{"formula": "Sc3C2", "sg": "P-3m1, No. 164", "xc": "PET-MAD-S 1.6 (machine-learned potential)", "remark": "doubtful: it relaxed to a cell whose proportions differ from the given one's by over 8%", "formation energy [eV per atom]": -0.6}
{"formula": "YZrN2", "sg": "R-3m, No. 166", "xc": "optB86b-vdW", "formation energy [eV per atom]": -2.0}
{"formula": "SrGaTaO5", "sg": "C2/c, No. 15", "xc": "LDA", "remark": "doubtful: it includes the strain energy of another functional's geometry", "formation energy [eV per atom]": -3.1}
{"formula": "PdNiAuSn", "sg": "I-4m2, No. 119", "xc": "PBEsol", "formation energy [eV per atom]": -0.2}